Simulation summary

* Ti₂Rh (I4/mmm), uniaxially strained by +1.5% along [001]: SevenNet-l3i5 (machine-learned potential) energy relative to the unstrained cell 0.691 meV/atom, uniaxial stress, positive in tension 0.950 GPa
* ordered Sn₀.₅Ge₀.₅ (Amm2), uniaxial strain ∥ [100]: -1.5%, transverse dimensions constant: DFT (PBEsol) (remark: doubtful) energy relative to the unstrained cell 2.517 meV/atom
* Ni₂AgCu₅ (Pmm2), uniaxially strained by -1% along [100]: EAM (force field) energy relative to the unstrained cell 0.370 meV/atom, uniaxial stress, positive in tension -0.993 GPa
* MnFeCo₃Ni₃ (P4mm), +1.2% isotropic strain within the (001) plane: PET-OMat-S (machine-learned potential) energy relative to the unstrained cell 1.759 meV/atom, mean in-plane stress, positive in tension 2.052 GPa
* α-WB (I4₁/amd), -0.5% isotropic strain within the (110) plane: PET-OMat-S (machine-learned potential) energy relative to the unstrained cell 1.113 meV/atom, mean in-plane stress, positive in tension -3.448 GPa
* Mg₂SnCdSe₄ (C2/m), -1.5% isotropic strain within the (010) plane: PET-MAD-S 1.6 (machine-learned potential) energy relative to the unstrained cell 3.864 meV/atom, mean in-plane stress, positive in tension -1.817 GPa
* MgAl₁₀O₁₆ (R3m), uniaxial strain ∥ [11̄00]: +1.6%, transverse dimensions constant: DFT (PBEsol) energy relative to the unstrained cell 2.602 meV/atom, uniaxial stress, positive in tension 5.965 GPa
* C16 Al₂Cu, -1.2% isotropic strain within the (100) plane: EAM (force field) energy relative to the unstrained cell 3.223 meV/atom, mean in-plane stress, positive in tension -2.920 GPa
* HfScIr₂ (P4₂/mmc), uniaxially strained by +3.6% along [100]: r2SCAN+SOC energy relative to the unstrained cell -5.329 meV/atom, uniaxial stress, positive in tension 1.806 GPa
* ordered Cd₀.₄Zn₀.₆Se (I4̄m2), +3.6% isotropic strain within the (001) plane: SevenNet-0 (machine-learned potential) energy relative to the unstrained cell 10.24 meV/atom, mean in-plane stress, positive in tension 1.751 GPa
* Na2H16SO12 (P-1), +2.25% biaxial strain in the (001) plane: r2SCAN+D3(BJ) energy relative to the unstrained cell 1.246 meV/atom, mean in-plane stress, positive in tension 1.000 GPa
* Ru₃Ni₃Ge₂Si₂ (Cm), +1% (010) biaxial strain, out-of-plane dimension fixed: SevenNet-l3i5 (machine-learned potential) energy relative to the unstrained cell 2.601 meV/atom, mean in-plane stress, positive in tension 2.875 GPa
* YCu2Sn2 (P4/nmm), +1% biaxial strain in the (001) plane: HSE12s energy relative to the unstrained cell 1.561 meV/atom, mean in-plane stress, positive in tension 1.199 GPa
* Sc₄AsSe₃ (Cmmm), uniaxial strain ∥ [010]: +3%, transverse dimensions constant: SevenNet-l3i5 (machine-learned potential) energy relative to the unstrained cell 8.222 meV/atom, uniaxial stress, positive in tension 4.081 GPa
* Bi4As2Se3 (P-3m1), -0.75% uniaxial strain along [1-100]: r2SCAN+D3(BJ) energy relative to the unstrained cell 0.409 meV/atom, uniaxial stress, positive in tension -0.605 GPa
* Ti₄Mo₃ (Cm), +2% isotropic strain within the (010) plane: EAM (force field) energy relative to the unstrained cell 8.334 meV/atom, mean in-plane stress, positive in tension 3.902 GPa